According to r²SCAN+U, AgPuSnCl6 in P-31c has a field gradient Vzz (Ag) of 0.35 ×10²¹ V/m², a field gradient's asymmetry (Ag) of 0.86, a field gradient Vzz (Sn) of -0.54 ×10²¹ V/m², a field gradient's asymmetry (Sn) of 0.30, a field gradient Vzz (Cl) of 7.16 ×10²¹ V/m² and a field gradient's asymmetry (Cl) of 0.79.
At the DFT-r2SCAN level, In5Mg4Rh2 in P2/m shows a formation energy of -0.28 eV/atom.